DFT results

Sr2ZrTiO6 (#53) by PBE -> density 5.154 g cm⁻³, average nearest-neighbor distance 2.119 Å, unit cell dimension a 5.730 Å, lattice parameter b 8.032 Å, c-axis lattice parameter 5.744 Å, Ti-site bond length averaged over the 6 nearest neighbours 2.011 Å
NiMo2 (#139) by PBEsol -> density 9.988 g cm⁻³, average nearest-neighbor distance 2.631 Å, unit cell dimension a 3.178 Å, c-axis lattice parameter 8.252 Å, Ni-site bond length averaged over the 8 nearest neighbours 2.638 Å
ZrSnS4 (#115) by PBE -> density 4.239 g cm⁻³, average nearest-neighbor distance 2.529 Å, unit cell dimension a 4.395 Å, c-axis lattice parameter 6.859 Å, Zr-site bond length averaged over the 4 nearest neighbours 2.494 Å
MgSnN2 (#156) by PBE -> density 4.895 g cm⁻³, average nearest-neighbor distance 2.069 Å, unit cell dimension a 3.458 Å, c-axis lattice parameter 5.604 Å, Sn-site bond distance averaged over the first neighbor shell 2.016 Å
KScHf2O6 (Amm2) by r2SCAN -> density 6.545 g cm⁻³, average nearest-neighbor distance 2.085 Å, unit cell dimension a 8.136 Å, lattice parameter b 5.659 Å, c-axis lattice parameter 5.919 Å, Hf-site bond length averaged over the 6 nearest neighbours 2.069 Å
zinc-blende MgS by r2SCAN -> density 2.062 g cm⁻³, average nearest-neighbor distance 2.452 Å, unit cell dimension a 5.663 Å, Mg-site bond length averaged over the 4 nearest neighbours 2.452 Å; vs measured: a = 5.62 Å (zincblende); MgS (cubic, Fm-3m): density = 2.68 g/cm³ (298 K)
Co3S4 (Fd-3m), +1.5% biaxial strain in the (001) plane by PBE -> density 4.956 g cm⁻³, average nearest-neighbor distance 2.180 Å, shortest bond length from S to its first coordination sphere 2.148 Å, largest S–ligand distance in the first coordination shell 2.275 Å, strain component in the direction normal to (001) -1.571 %; vs measured: unstrained Co3S4 (linnaeite, spinel type, Fd-3m): density = 4.8772 g/cm³ (298 K, X-ray diffraction)
Ti2C (Fd-3m), -1.5% biaxial strain in the (001) plane by r2SCAN -> density 4.514 g cm⁻³, average nearest-neighbor distance 2.093 Å, shortest bond length from C to its first coordination sphere 2.093 Å, largest C–ligand distance in the first coordination shell 2.116 Å, strain component in the direction normal to (001) 1.775 %